1. C6H9N3O2 (space group P21): HSE12s theoretical band gap 5.52 eV